Simulation summary

r2SCAN gives tetragonal MgZnGeO4 (P4122) a density of states effective mass for electrons of 0.31 mₑ, an effective density of states at the conduction band edge at room temperature of 4.4e+18 cm^-3, a ΔE to next CB of 1.67 eV, a mh* of 2.4 mₑ, a valence band DOS mass of 4.5 mₑ and a Nv at room temperature of 2.4e+20 cm^-3. r2SCAN+rVV10 gives triclinic SiOCl2 (P-1) a minimum silicon–oxygen bond distance d_min of 1.60 Å and a minimum silicon–chlorine bond distance d_min of 2.01 Å.